With ωB97X-D3(BJ), we obtain for gaseous MoEtCl⁺ (quartet, cation of: chloro(ethyl)molybdenum) a zero-point energy of 1.765 eV.

With ωB97X-D3(BJ), we obtain for gaseous Rh(dmae)2 (name: bis(2-dimethylaminoethoxo)rhodium) a zero-point energy of 7.995 eV.

With ωB97X-D3(BJ), we obtain for gaseous InClBr⁺ (singlet, cation of: bromochloroindium) a zero-point energy of 0.059 eV.

Calculations on gaseous Hf(vinyl)(OMe)3⁻ (doublet, anion of: trimethoxo(vinyl)hafnium) with ωB97X-D3(BJ) (remark: the ion is at best metastable) yield a zero-point energy of 4.454 eV.